ωB97X-D3(BJ) gives gaseous Ti(CH2SiMe3)Cl3 (name: trichloro(trimethylsilylmethyl)titanium) a Hirshfeld charge on the Ti atom of 0.44 e, a Hirshfeld charge on the trimethylsilylmethyl ligand of -0.02 e, a least positive Hirshfeld charge on one Cl atom of -0.15 e and a most positive Hirshfeld charge on one Cl atom of -0.13 e.

DFT-r2SCAN gives wurtzite AlN alloyed with Ca and Zr at 8.33% and 8.33% of the cation sites, respectively ((0001) film at +3% biaxial strain, one quasi-random Al40Ca4Zr4N48 cell, single domain) (remark: not checked against measurements) an elastic constant C11 of 288 GPa, an elastic constant C12 of 105 GPa, an elastic constant C13 of 108 GPa, an elastic constant C33 of 222 GPa and an elastic constant C44 of 113 GPa.